First-principles data

1. Ca3HfZr2N6 (C2/m), (512) surface, ending in CaZrN2 (out of Ca3HfZr2N6) over Ca2HfZrN4 (out of Ca3HfZr2N6) and Ca3HfZr2N6: r2SCAN isotropic part of the surface stress tensor (positive for tension) 0.7 N/m
2. 1T-PtTe2, dilute Cu impurity: r²SCAN+rVV10 (remark: it replaces Pt) dissolution energy at saturation 0.06 eV, volume change -1.8 Å³ per solute atom
3. chalcopyrite In0.5Al0.5As, point defect Va_{In}: HSE06 (remark: further charges may be stable) ε(+/-) − Ev 0.80 eV, Ec − ε(+/-) 0.84 eV, ε(-/2-) − Ev 0.80 eV, Ec − ε(-/2-) 0.83 eV, ε(2-/3-) − Ev 1.18 eV, Ec − ε(2-/3-) 0.46 eV
4. Mn5Si3-type Ti5Si3, dilute V impurity: r2SCAN (remark: it replaces Ti; with a chemical potential of -0.71 eV for the replaced atom) E_sol relative to the pure solute element -0.67 eV
5. CaBe13 (Fm-3c), (111) surface, ending in half a plane of Be over Ca and, on the other side, ending in half a plane of Be over 3 Be and Be: r2SCAN average surface formation energy 2.41 J/m², azimuthally averaged mean surface stress (tensile > 0) 0.8 N/m
6. rutile SnO2 (P4_2/mnm, No. 136), point defect P_{Sn}: HSE06 (remark: further charges may be stable) donor ionization energy (+/0) 0.03 eV
7. CuSbTe (C2/m): r²SCAN+rVV10 atomic volume 28 A^3/atom
8. strontium terbium aluminum selenide Sr2TbAlSe5 (Cmc2_1, No. 36), point defect Va_{Sr}, position 4a, x/a = 0, y/b = 0.12, z/c = 0: r²SCAN+rVV10 with HSE06 band edges (remark: further charges may be stable; 4f levels left out) ε(-/2-) − Ev 0.81 eV, Ec − ε(-/2-) 1.65 eV
9. SrGeO3 (P-1), (001) surface, ending in 2 Sr over half a plane of O and O, from the bulk band edges: r2SCAN ionisation energy 4.9 eV
10. iron tantalum telluride FeTaTe3 (P2_1/m, No. 11): r²SCAN+rVV10 E_exf per unit area 20.5 meV Å⁻², layer exfoliation energy (ΔE_exf) 79 meV atom⁻¹, monolayer ionization potential 4.70 eV, electron affinity of the monolayer 4.64 eV
11. ordered Mg0.5Cd0.5O (Cm, No. 8), point defect Va_{O}, Wyckoff 2a (0.31, 0, 0.46), at the chemical potential limit that most favors the defect: r²SCAN with HSE06 band edges (remark: further charges may be stable) formation energy ΔEf with the Fermi level at the center of the bandgap 0.47 eV
12. BaSi2O2N2 (Pbcn, No. 60), point defect Al_{Si}: r²SCAN with HSE06 band edges (remark: further charges may be stable) number of unpaired electrons in the 0 charge state 1, number of unpaired electrons in the -1 charge state 0.00